compound; space group; theory; result
Br6CdOs; C2/m, #12; r2SCAN+rVV10; atomic volume 29 Å³ per atom
BiGa2In4; Cmmm, #65; r²SCAN; "Im ε_inter at ħω = 0.5 eV 138; Im ε_inter at ħω = 0.75 eV 88; Im ε_inter at ħω = 1 eV 56; Im ε_inter at ħω = 1.25 eV 52; Im ε_inter at ħω = 1.5 eV 46; Im ε_inter at ħω = 2 eV 30"
CsF6Rb2U; R3, #146; r2SCAN+U; "ΔE_hull 45 meV/atom; theoretical density 4.48 g/cm³"
C12H17ClN2OS; P-1, #2; r2SCAN+rVV10; atomic volume 9 Å³ per atom